Compound, Symmetry, Functional, Result
lithium lanthanum indium telluride Li2LaInTe4, "I-42m, tetragonal", r2SCAN+rVV10, net moment 0.00 μB/atom
intermetallic LuZn2, "Imma, orthorhombic", r2SCAN meta-GGA, volume 18.5 Å³/atom